DFT results

| Crystal | Space group | Case | Method | Remark | Result |
|---|---|---|---|---|---|
| cristobalite-like germanium diselenide | I-42d | interstitial tantalum atom (Ta_i) | r²SCAN+rVV10 with HSE06 band edges | a lower state may be missing; spin-orbit coupling matters here, and is left out; less sure for a partly filled d or f shell; a charge may not be stable; an unsure finite-size correction | trap level E_t − E_v (3+/2+) 0.16 eV; trap depth E_c − E_t (3+/2+) 2.22 eV |
| transition state in the aqueous oxidation of the Si-Ge bond of SiH(GeH3)2-GeH3 (a cluster model of SiGe) by H2SO5 | - | 3 further explicit waters, etchant at 1 mol/L, its parts already together, one-step oxidation; at this point: Si-O forms, Ge-O forms, Si-Ge breaks, O-O breaks and 2 H transfers | ωB97M-V/SMD//B3LYP-D4 | - | Wiberg index of the scissile Si–Ge bond to the leaving group 0.77; IAO net charge q(Si) of the central atom 0.45 e; intrinsic atomic orbital (IAO) charge of the departing germanium 0.21 e; Wiberg bond index of the forming Si–O bond 0.39 |
| the gas-phase dissociative electron attachment e⁻ + ScEt2(OH) → ScEt2⁻ + OH | - | - | ωB97M-V//ωB97X-D3(BJ) | not checked against measurements | thermochemical onset at 0 K 4.93 eV |
| monoclinic P21/c HfO2 co-doped with Al (9.38%) and V (9.38%) on the cation sublattice | - | stress-free, Hf26Al3V3O64 SQS supercell, one configuration | r2SCAN | not checked against measurements | pseudocubic short-axis length 5.056 Å; intermediate pseudocubic lattice parameter 5.072 Å; longest pseudocubic lattice parameter 5.337 Å |
| RuAl(110)/FE-Hf0.5Zr0.5O2(001) (Pca2_1)/RuAl(110) junction at zero bias (short circuit) | - | 8 cation planes thick, ordered alloy, CsCl-type RuAl strained to fit the film, abrupt single-domain model, polarization counted from cubic fluorite, with 1/2 O removed and 1/2 N added for each outermost cation at its top interface, polarized toward the top interface | r²SCAN+rVV10 | not checked against measurements | out-of-plane electric field in the film (negative when opposite to the polarization) 0.2 MV/cm |
| wurtzite GaN | P63mc | B on Ga's site next to Mn on Ga's site, charge 0, spin 2, about C1 symmetry, nucleus: B with 4 N at 1.62 to 1.68 Å, part of the defect, 3.14 Å from the atom with the most spin | r²SCAN on HSE06 geometries | in a test radical the isotropic part was over 25% off the all-electron value | ¹¹B isotropic HFCC 4.17 MHz; axial part b of the boron-11 hyperfine tensor (where A∥ = a + 2b) 0.84 MHz |
| a-In-Ga-O (cation ratio In:Ga = 2:1) | - | Ga atom (bonded to 4 O at 1.83 to 1.90 Å), non-defective cell, melt-quench realization 6 | HSE06 on r²SCAN geometries | such values missed their lab check; a learned potential made the glass | gallium-71 quadrupolar coupling C_Q 10.3 MHz |
| α-quartz silica | - | carbon-sulfur pair (C_Si–S_O), charge -1, spin 1/2, about C1 symmetry, nucleus: Si with 4 O at 1.60 to 1.62 Å, 2.71 Å from the atom with the most spin | HSE06 | a lower, rearranged state exists; the isotropic part lacks core polarization | isotropic HFCC of ²⁹Si -8.92 MHz; anisotropic HF interaction constant b for ²⁹Si (defined by A∥ = a + 2b) -1.89 MHz |
| MoSi2 (molybdenum disilicide) | P6222 | C40-type structure, fully relaxed shear deformation in the (0001)[01-10] system | RPBE | treated as a metal, though r2SCAN gives it a small gap | Cauchy shear stress τ under 1.4% shear deformation 1.94 GPa; Cauchy shear stress τ under 3.5% shear deformation 4.84 GPa; Cauchy shear stress τ under 7% shear deformation 9.58 GPa; Cauchy shear stress τ under 10.5% shear deformation 14.1 GPa; Cauchy shear stress τ under 14% shear deformation 18.1 GPa; Cauchy shear stress τ under 17.5% shear deformation 21.5 GPa |
| ZrI on Al-terminated ZrAl3(110) with the ZrAl₃-type (D0₂₃) structure | - | - | rev-vdW-DF2 | this method missed its lab check | formation energy relative to Zr(s), HI(g) and H2(g) -2.05 eV |
| dissociation of adsorbed SiH2Cl2 into SiHCl2* and H* on Si-terminated TaSi2(10-12) bearing 3.9 N(CH3)2 per nm² | - | cell cross-section 1.53 nm^2 | harmonic transition-state theory on optB88-vdW//rev-vdW-DF2 | the same calculation in rev-vdW-DF2 missed its lab check on clean surfaces' barriers; an adsorbed state may be short-lived; it may split as it lands; the layer rearranges into a higher form than its reference, and a lower one may exist; getting through the layer probably has a higher barrier | log10 of the forward rate coefficient in s⁻¹ at 200 °C 7.7; log10 of the forward rate coefficient in s⁻¹ at 300 °C 8.2; log10 of the forward rate coefficient in s⁻¹ at 400 °C 8.7 |
| MgO | Fm-3m | Ni on Mg's site, charge -1, spin 1/2, about D2h symmetry, nucleus: Mg with 6 O at 1.99 to 2.12 Å, 4.23 Å from the atom with the most spin, mean of 2 alike | HSE06 | - | C_Q(²⁵Mg) -5.83 MHz; asymmetry parameter η 0.05; site spin magnetisation (Voronoi-cell integration) 0.001 electrons |
| WN | Pm-3m | O trapped at a vacancy of N, O next to 4 W, including the vacancy's formation, O taken from O2 gas, removed N referred to the pure element | RPBE on rescaled r²SCAN geometries | not checked against measurements | heat of solution without zero-point correction -2.05 eV; ZPE-corrected solution energy (ZPE from r2SCAN) -2.01 eV |
| free-standing ZrO2 slab (parent phase: polar orthorhombic Pca21, orientation: (001), cation layers: 8) | - | polar axis along c, 1×2 supercell, 1 O²⁻ transferred from the negative to the positive surface per 53 Å² | one-shot HSE06 on r²SCAN+rVV10 orbitals and geometries | not checked against measurements; the k-mesh can miss a band edge | electron affinity E_vac − E_C on the side with positive bound polarization charge 3.11 eV; calculated band-gap energy (counting any surface states) 5.0 eV |
| InP (indium phosphide) | - | tungsten substituting for indium (W_In), charge 0, 1 unpaired e⁻, defect conc. 1E20/cm³, temp. 300 K, BTE-RTA | HSE06 (partly with r²SCAN force constants) + T-matrix and Boltzmann transport | the same calculation in r2SCAN missed its lab check; leaves out scattering by the defect's spin or reorientation; from a small supercell, whose images affect the defect strongly | frequency below which phonons contribute 50% of κ_L 1.3 THz; mean free path below which phonons carry 50% of the heat 530 nm |
| a-Zn2SiO4 | - | reaction Zn-O + HCl → Zn-Cl + H-O of one molecule with one Zn-O bond, minimum from a search over such bonds | PBE0-D3(BJ) on r²SCAN+rVV10 geometries | the same calculation in r2SCAN+rVV10 missed its lab check on reaction energies; a learned potential made the glass; the search is unsure in glasses with a metal; the attacked bond doesn't fully break | ΔE_rxn (vs. free molecule + empty glass, negative = favourable) -2.17 eV |
| Ru(acac)2(CO)2* → Ru(CH3C(O)CHC(CH2)O)(acac)(CO)2* + H* step on ruthenium (0001) bearing 7.5 adsorbed O atoms per nm² | - | 1.59 nm² cell, acac: acetylacetonate | harmonic transition-state theory on RPBE//rev-vdW-DF2 | any barrier to entering the layer is left out; may be too fast, as any rise to the separated fragments isn't counted | log10 of the probability of reaction per impinging gas molecule at 300 °C, provided the layer does not block it -25.3 |
| a-GeO2 | - | reaction Ge-O + CH3OH → Ge-OCH3 + H-O of one molecule with one Ge-O bond, scissile bond of 1.77 Å chosen to give a low-energy product, attacked Ge center 4-fold coordinated by O, departing O 2-fold by Ge with a bond angle of 111° | r²SCAN+rVV10 | this method missed its lab check on reaction energies; a learned potential made the glass; other bonds change too; the attacked bond doesn't fully break | ΔG of reaction at 25 °C, 1 bar per gas -0.38 eV; ΔG of reaction at 400 °C, 1 bar per gas 0.21 eV; ΔG of reaction at 900 °C, 1 bar per gas 0.95 eV |
| Hf(CH3NCH2)(N(CH3)2)3 adsorbed on Si-terminated HfSi(210) (axes b < c < a) | - | - | rev-vdW-DF2 | - | longest intra-adsorbate Hf-N bond length 2.33 Å; longest intra-adsorbate C-N bond length 1.49 Å |
| a-SiOₓ (x = 1.5, Si44O66 model) | - | reaction Si-Si + HCl → Si-Cl + H-Si of one molecule with one Si-Si bond, minimum from a search over such bonds | PBE0-D3(BJ) on r²SCAN+rVV10 geometries | the same calculation in r2SCAN+rVV10 missed its lab check on reaction energies; the glass is a bond-switching model | ΔE_rxn (vs. free molecule + empty glass, negative = favourable) -1.06 eV |
| Si2N2O (disilicon dinitride oxide) | Cmc21 | (100) slab, sinoite structure, axes c < b < a, 17.8 Å slab, a cut that shares one atomic plane's atoms between the two sides, with O outermost on both sides, reconstructed in a cell of 7.33 × 7.33 Å at 97° | r2SCAN | may depend on the slab's thickness; the clean faces are a reconstruction, which may need heat to form; the slab may have begun to change phase, so it may depend on the thickness; may be a surface state | ionization energy from the highest occupied level 6.94 eV |
| (0001) surface of AlN with three fluorine atoms for every four outermost aluminum atoms | - | surface F atom (bonded to Al; 0.1 Å below the adsorbate-free surface's top heavy atom; one of 6 alike) beside intact adsorbed SiMe3(NMe2), coverage = 1.00/nm2 | HSE06 ΔSCF on r²SCAN+rVV10 geometries | its lab check passed, but had no case like this; the slab has an unscreened polarization field; the slab's own field lowers the top's lines by roughly 0.55 eV against the substrate's; a bond of the surface opens | BE(F 1s) relative to E_vac of the surface prior to adsorption (single-line experimental calibration) 690.14 eV |
| H/Ge(111) at 1 ML coverage (one H atop each surface Ge) | - | band of the symmetric Si-C stretch of CH3 bonded to Si (one mode per cell) at the reacting site after the step Ge-H* + SiMe3(NMe2) → Ge-SiMe3* + HNMe2, supercell cross-section 1.2 nm² | PBEsol | the product may have lower forms | mean length of the bonds involved in the stretch 1.875 Å |
| antipolar orthorhombic (Pbca) Hf0.5Zr0.5O2 with Mg on 3.12% of the cation sites and W on 3.12% of the cation sites | - | stress-free, one quasi-random Hf15Zr15MgWO64 cell | r²SCAN+rVV10 | - | Mg effective coordination number 6.4; d_mean(Mg), bond length 2.169 Å; Hf effective coordination number 6.8; d_mean(Hf), bond length 2.133 Å; Zr effective coordination number 6.8; d_mean(Zr), bond length 2.143 Å |